Within DFT (PBE), VTaO5 [P2/m] is found to have a formation energy of -2.5 eV per atom. chalcopyrite AlLiTe2 was studied in DFT (LDA) (remark: doubtful: it includes the strain energy of another functional's geometry), where its formation energy equals -0.7 eV per atom. Within PET-OMat-S+D3(BJ) (machine-learned potential), W2SSe3 [P2/m] is found to have a formation energy of -0.7 eV per atom. Within DFT (r2SCAN), Sc4Ti3O12 [R-3] (remark: doubtful: it includes the strain energy of another functional's geometry) is found to have a formation energy of -3.6 eV per atom. Zr4S5O3 [Pm] was studied in DFT (PBEsol), where its formation energy equals -2.2 eV per atom. MoSTe [P-3m1] was studied in PBE+D3(BJ), where its formation energy equals -0.6 eV per atom. Within SevenNet-0 (machine-learned potential), Ga5AsSb4 [Imm2] is found to have a formation energy of -0.2 eV per atom. Within DFT (LDA), GeSc2Te4 [I-4m2] is found to have a formation energy of -0.9 eV per atom.